First-principles data

Calculations on tetragonal TiCoNiAl (space group P4mm, no. 99) with LAK (remark: doubtful: it includes the strain energy of another functional's geometry) yield an E_form of -0.5 eV per atom.
Calculations on monoclinic Pb4Sn3Te7 (space group C2/m, no. 12) with MS2 (remark: doubtful: it includes the strain energy of another functional's geometry) yield an E_form of -0.3 eV per atom.